Simulation summary

Task: estimate the LC-ωPBE-D3(BJ)/SMD//B3LYP-D4 result for the aqueous reaction Si(OH)2(CH3)(OSiH3) + HF → SiF(OH)2(CH3) + SiH3(OH) (undissociated molecules at 1 mol/L in pure water, no explicit solvent) (remark: checked against only a few measurements; the continuum hydrates HF too weakly).
Answer: ΔG_rxn at 25 °C -32.0 kJ mol⁻¹

Q: What does CCSD(T)//ωB97X-D3(BJ) give for the gas-phase dissociation GaH2(NEtMe) → GaH(NEtMe) + H (remark: not checked against measurements)?
A: The bond cleavage energy at 0 K is 3.51 eV.

Q: What does ωB97X-D3(BJ) give for gaseous CF2 (name: difluorocarbene)?
A: The charge on the C atom from Hirshfeld population analysis (HPA) is 0.08 e and the Hirshfeld net atomic charge on each fluorine is -0.04 e.

Q: What does ωB97X-D3(BJ) give for gaseous CHF2CN⁻ (doublet, much stretched, anion of: difluoroacetonitrile) (remark: the ion is at best metastable)?
A: The ZPE is 0.726 eV, the lowest harmonic vibrational frequency is 122 1/cm and the highest harmonic frequency ω_max is 3294 1/cm.

Task: estimate the GGA-PBEsol result for the 16-formula-unit anatase TiO2 supercell with 1 Ce substituted for Ti (stress-free, space group C2, the ideal anatase cell's axes a ≤ b) (remark: the same calculation in r2SCAN+rVV10 missed its lab check; the cell is polar, so this may be a frozen ferroelectric's response).
Answer: ω_soft (E ∥ a) 220 1/cm, soft-mode frequency ωs in the b direction 220 1/cm, c-axis soft-mode frequency 266 1/cm, relative contribution of the soft mode to the lattice dielectric constant along a 0.23, soft-mode fraction of the ionic dielectric constant along b 0.23 and ratio of the soft-mode dielectric strength to the ionic permittivity along c 0.18

Q: What does PBE0-D3(BJ)//ωB97X-D3(BJ) give for gaseous SF3Br (name: bromotrifluorosulfur)?
A: The adiabatic ionization energy (AIE) is 9.77 eV.

Task: estimate the HSE06 on r²SCAN geometries result for an In atom (neighbours O at 2.09, 2.13, 2.21, 2.22 and 2.40 Å; H at 2.00 Å; nearest metal In at 3.35 Å; 2.0 Å from the defect) at interstitial H (charge -1; as H on metal; nearest metals In at 2.0 Å, In at 2.0 Å, In at 2.6 Å, In at 2.8 Å and In at 3.4 Å) in amorphous In2O3 (remark: such values missed their lab check, which had only other elements; a learned potential made the glass; usually not the lowest form at this charge).
Answer: quadrupole coupling constant C_Q of ¹¹⁵In 253 MHz and EFG asymmetry parameter η 0.47

Task: estimate the r²SCAN-D4/SMD//B3LYP-D4 result for the aqueous cleavage of the Hf-O bond of Hf(OH)3-OAl(OH)2(H2O) (a cluster model of doped or mixed HfO2) by H3PO4 (3 further explicit waters, etchant at 1 mol/L, a path on which the metal first binds the new group) (remark: this method missed its lab check; the metal has fewer neighbors than in many solids, so may react far more easily than its film; the metal may hold too few waters; ωB97M-V's barriers on metals are below measured ones; forms with a further bridge, which can be much lower, were left out).
Answer: overall free-energy barrier ΔG‡ (25 °C, largest climb from the reactants or any earlier minimum) 53.3 kJ mol⁻¹ and log10 of the Eyring rate constant per bond (s⁻¹) at 25 °C and 1 M etchant 3.5

Task: estimate the ωB97M(2)//PBE0-D3(BJ) result for the gas-phase reaction [Ca(NMe2)2]2 → 2 Ca(NMe2)2 (remark: not checked against measurements).
Answer: ΔH_diss(298 K) 277.8 kJ mol⁻¹

Q: What does optB88-vdW//rev-vdW-DF2 give for CC(C)O adsorbed on Mo(111) (remark: the same calculation in rev-vdW-DF2 missed its lab check)?
A: The reaction energy to form it from the gases CH4, H2O and H2 is 3.26 eV.

Task: estimate the HSE06 ΔSCF on r²SCAN+rVV10 geometries result for a surface Si atom (bonded to N and 2 Si, and to F of the adsorbate; 1.6 Å below the adsorbate-free surface's top heavy atom) beside reacted F2 (split into 2 × F (on Si)) on (2×1)-reconstructed Si(100) surface with one Si–NH2 and one Si–H per dimer, all Si–NH2 on the same side of the row (areal coverage of 0.85 per square nanometer) (remark: other products may be lower).
Answer: Si 2p3/2 BE (vs. E_vac of the adsorbate-free surface, one-point calibration to experiment) 104.96 eV and Si 2p3/2 core-level shift with respect to the substrate line 1.60 eV

Task: estimate the PBE0-D3(BJ)//ωB97X-D3(BJ) result for the gas-phase dissociative electron attachment e⁻ + GeCl2(NCMe) → GeCl2⁻ + MeCN (NCMe: acetonitrile) (remark: not checked against measurements).
Answer: thermochemical threshold Eth(0 K) -0.98 eV

Task: estimate the r²SCAN result for polar orthorhombic (Pca21) ZrO2 with Ce on 9.38% of the cation sites (stress-free, one quasi-random Zr29Ce3O64 cell, uniform polarization reversal through the tetragonal structure) (remark: the same calculation in r2SCAN+rVV10 missed its lab check; real films switch at far lower fields).
Answer: ideal coercive field from the steepest point of the switching energy profile, forward 7.6 MV/cm and ideal coercive field from the steepest point of the switching energy profile, backward 6.9 MV/cm

Task: estimate the r²SCAN+rVV10 result for wurtzite Al0.75Sc0.25N with 8.33% Be on the cation sublattice and 8.33% O on the anion sublattice (fully relaxed Al32Sc12Be4N44O4 supercell, one special quasi-random structure).
Answer: mean Born effective charge of Al, ⊥ c 2.60 e, mean Born effective charge of aluminum parallel to the c axis 2.73 e, mean Born effective charge of Be, ⊥ c 1.74 e, mean Born effective charge of beryllium parallel to the c axis 1.92 e, mean Born effective charge of Sc, ⊥ c 2.98 e and mean Born effective charge of scandium parallel to the c axis 3.29 e

Q: What does r²SCAN+rVV10 give for coherently strained Al on Pt(110) (remark: this method missed its lab check on wetting; the program warned about an electronic state; the slab's magnetism may be an artefact)?
A: The differential formation energy per atom of monolayer 3 (reference: unstrained bulk metal) is -0.33 eV.

Q: What does HSE06-D3(BJ)//r²SCAN+rVV10 give for the reaction Ru(tmm)(CO)3 → Ru(tmm)(CO)2* + CO (Ru(tmm)(CO)3 = tricarbonyl(trimethylenemethane)ruthenium) on α-cristobalite SiO2(101) with 4.9 Si-H per nm² (1.63 nm² cell) (remark: r2SCAN+rVV10 missed its lab check on barriers; a higher saddle may lie on the way)?
A: The surface reaction barrier starting from the adsorbed state is 1.88 eV and the ETS relative to the separated reactants is 1.38 eV.